DFT results

- orthorhombic La3SnN2 (space group Pmmn, #59), (010) surface plane, N-terminated, with La beneath and, on the other side, LaSn-terminated, with N beneath: r2SCAN+rVV10 surface energy γ̄ (mean of top and bottom surfaces) 0.93 J/m², mean tensile surface stress averaged over in-plane directions 0.7 N/m
- titanite-type CaAlSiO4F, (110) surface plane, SiO-terminated, with O beneath and, on the other side, Ca-terminated, with O beneath: r2SCAN surface energy γ̄ (mean of top and bottom surfaces) 1.40 J/m², filled surface-state position with respect to the VB maximum 0.82 eV, mean tensile surface stress averaged over in-plane directions -1.6 N/m
- tetragonal CaRh2Sn2 (space group P4/nmm, #129), (001) surface plane, Ca-terminated, with Sn beneath and, on the other side, Rh-terminated, with 2 Sn beneath: r2SCAN surface energy γ̄ (mean of top and bottom surfaces) 1.09 J/m², mean tensile surface stress averaged over in-plane directions 0.5 N/m
- tetragonal YZrAs (space group I4/mmm, #139), (103) surface plane, Zr-terminated, with As beneath and, on the other side, As-terminated, with Y beneath: r2SCAN surface energy γ̄ (mean of top and bottom surfaces) 1.46 J/m², mean tensile surface stress averaged over in-plane directions 1.5 N/m
- monoclinic Cu2GeSe3 (space group Cc, #9), (010) surface plane, Cu2Se2-terminated, with CuGeSe2 beneath and, on the other side, CuGeSe2-terminated, with CuGeSe2 beneath: r2SCAN surface energy γ̄ (mean of top and bottom surfaces) 0.43 J/m², mean tensile surface stress averaged over in-plane directions 0.8 N/m
- orthorhombic Mg2Au3Al (space group Cmmm, #65), (130) surface plane, Au-terminated, with Au and Mg2Al beneath and, on the other side, Au-terminated, with Mg2Al beneath: r2SCAN surface energy γ̄ (mean of top and bottom surfaces) 1.18 J/m², mean tensile surface stress averaged over in-plane directions 1.1 N/m
- trigonal CaIr2P2 (space group P3221, #154), (10-10) surface plane, terminated by half a plane of P, with Ca beneath and, on the other side, terminated by half a plane of P, with P and Ir beneath: r2SCAN surface energy γ̄ (mean of top and bottom surfaces) 1.44 J/m², mean tensile surface stress averaged over in-plane directions 1.5 N/m
- tetragonal SrAu2InAl (space group P4/nmm, #129), (001) surface plane, Au-terminated, with Sr beneath and, on the other side, terminated by 2 In, with Au beneath: r2SCAN surface energy γ̄ (mean of top and bottom surfaces) 0.94 J/m², mean tensile surface stress averaged over in-plane directions 0.9 N/m
- cubic In3S4 (space group Fd-3m, #227), (100) surface plane, terminated by half a plane of In, with 2 S beneath: r2SCAN surface energy γ̄ (mean of top and bottom surfaces) 0.22 J/m², mean tensile surface stress averaged over in-plane directions 1.3 N/m
- orthorhombic La2PdCu (space group Amm2, #38), (011) surface plane, La-terminated, with Pd beneath and, on the other side, La-terminated, with Cu beneath: r2SCAN surface energy γ̄ (mean of top and bottom surfaces) 1.05 J/m², mean tensile surface stress averaged over in-plane directions 1.4 N/m
- TiAu (space group P4/mmm), (100) surface, ending in Ti over Au and, on the other side, ending in Au over Ti: r2SCAN surface energy γ̄ (mean of top and bottom surfaces) 1.82 J/m², mean tensile surface stress averaged over in-plane directions 1.5 N/m
- YRh4ZnIn2 (space group P4/mmm), (100) surface, ending in YRh2In over Rh2ZnIn and, on the other side, ending in Rh2ZnIn over YRh2In: r2SCAN surface energy γ̄ (mean of top and bottom surfaces) 1.51 J/m², mean tensile surface stress averaged over in-plane directions 2.7 N/m
- MgMnV(PO4)2F2 (space group P-1), (010) surface, ending in O over F and, on the other side, ending in 3 O over P: r2SCAN surface energy γ̄ (mean of top and bottom surfaces) 1.01 J/m², mean tensile surface stress averaged over in-plane directions 0.3 N/m
- orthorhombic Hg3Te2Se (space group Imm2, #44), (011) surface plane, Hg-terminated, with Te beneath and, on the other side, Te-terminated, with Hg beneath: r2SCAN+rVV10 surface energy γ̄ (mean of top and bottom surfaces) 0.48 J/m², mean tensile surface stress averaged over in-plane directions -0.1 N/m
- tetragonal Mg5Rh4Au (space group P4/mmm, #123), (001) surface plane, Mg-terminated, with Rh beneath and, on the other side, Au-terminated, with Mg beneath: r2SCAN surface energy γ̄ (mean of top and bottom surfaces) 1.24 J/m², mean tensile surface stress averaged over in-plane directions 1.9 N/m
- cubic ScB12, (111) surface plane, terminated by 6 B, with 3 B beneath and, on the other side, terminated by 3 B, with Sc beneath: r2SCAN surface energy γ̄ (mean of top and bottom surfaces) 3.14 J/m², mean tensile surface stress averaged over in-plane directions 1.0 N/m